{"formula": "Co4ZnGa3", "sg": "R-3m", "case": "(11-20) surface, 8.0 Å film", "xc": "DFT-HSE06", "computed VBM–CBM gap [eV]": 0.00}
{"formula": "C6NbSc3Ta2", "case": "(010) film, about 14 Å thick ({11-20} on the underlying hexagonal axes), with Hf for the outermost Sc", "xc": "DFT-HSE06", "computed VBM–CBM gap [eV]": 0.00}
{"formula": "RbHgTlCl6", "sg": "P312", "xc": "DFT-HSE06", "computed VBM–CBM gap [eV]": 3.31}
{"formula": "Cu4Ge2Mn3", "case": "(10-10) film, about 12 Å thick (on the ordered crystal's own axes), with Ni for the outermost Cu", "xc": "DFT-r2SCAN", "computed VBM–CBM gap [eV]": 0.00}
{"formula": "Cl6HfRb2", "sg": "R-3, #148", "case": "(10-11) slab, 11.6 Å film", "xc": "DFT-HSE06", "computed VBM–CBM gap [eV]": 5.56}
{"formula": "BaCu2Rh", "case": "(11-20) film, about 8 Å thick (on the ordered crystal's own axes), with Ag for the outermost Cu", "xc": "DFT-HSE06", "computed VBM–CBM gap [eV]": 0.00}
{"formula": "Au6Ba2PdSi", "sg": "R-3m, #166", "xc": "BEEF-vdW", "computed VBM–CBM gap [eV]": 0.00}
{"formula": "AlMgPt2", "sg": "P4/mmm, #123", "case": "(110) slab, 4.1 Å film", "xc": "r2SCAN+SOC", "computed VBM–CBM gap [eV]": 0.00}